First-principles data

DFT (LDA) run on La2Pd6Zn (space group P-3m1) finished: DOS within ~0.2 eV of EF = 0.260 states/eV per atom